Computed values

According to r2SCAN+rVV10, the (321) surface of CsRbMgCd2Te4 [Ima2] has a specific surface energy of 0.33 J m-2.